Compound, Space group, Case, Functional, Remark, Result
Mn₆AlGe, No. 187, -, r2SCAN, not the ground state, crystallographic density Dx 6.301 g/cc; mean nearest-neighbour distance 2.692 Å; a 5.455 Å; cell length c 4.390 Å; mean distance between the aluminum site and the 12 closest atoms 2.710 Å
Hf₈NiCo₃, No. 123, "+2.25% biaxial strain in the (001) plane, other dimensions held", PBEsol, -, magnetic moment 0.10 μ_B/atom
Cd₂AlNS₂, No. 36, -, HSE06, -, calculated band-gap energy 2.62 eV
BaPbUCoO₆, No. 119, -, r2SCAN, -, magnetic moment 0.30 μ_B/atom
1T-ZrTe2, P-3m1, -0.8% uniaxial strain along [1-100], LDA, -, N(E) within ~0.2 eV of EF 0.331 states/eV per atom; average vF 4.489 10⁵ m/s
TaAgZn6, P4/mmm, -, PET-MAD-S 1.6 (machine-learned potential), without LO-TO splitting, ω_max(Γ) 206 cm⁻¹
Nb6Pd7, R-3m, -, r²SCAN+SOC, -, N(E) within ~0.4 eV of EF 1.034 states/eV per atom
Zr₃Ti₃Sn₂Pb, No. 189, -, r2SCAN, -, N(E) within ~0.2 eV of EF 0.615 states/eV per atom
TiNi₃Al₅, No. 44, -, r2SCAN, -, N(E) within ~0.2 eV of EF 0.540 states/eV per atom
Ag8CuIn3, P3m1, -, r²SCAN+SOC, -, ΔEf 0.08 eV per atom
Pt₄NiCu₃, No. 123, "+3% uniaxial strain along [100], other dimensions held", PBEsol, -, "N(E) within ~0.2 eV of EF 0.964 states/eV per atom; spin polarization ratio near the Fermi energy -27.70 %; maximum local spin moment 0.818 μB; strain energy per atom 10.73 meV atom⁻¹; uniaxial stress (+ tensile, − compressive) 8.731 GPa"
CaAgGa3, I-4m2, -, r2SCAN, -, C33 117.2 GPa; C44 29.64 GPa; polycrystalline Poisson's ratio ν (Hill average) 0.310; polycrystalline longitudinal sound velocity 4.192 km s⁻¹; shear sound speed (polycrystalline) 2.198 km s⁻¹; elastic Debye temperature θD 270.2 K
Zr₃C₄, No. 71, -, PBEsol, -, ΔEf -0.15 eV per atom
vanadium(IV) oxide, No. 12, -, PBEsol+SOC, -, N(E) within ~0.2 eV of EF 0.435 states/eV per atom; maximum local spin moment 1.334 μB; maximum absolute m_orb over all atomic sites 0.026 μB
IrNi₃Au₆Al₂, No. 156, -, r2SCAN, -, calculated band-gap energy 0.00 eV
InGa₃Al₄N₂P₆, No. 8, -, PBEsol, -, calculated band-gap energy 0.00 eV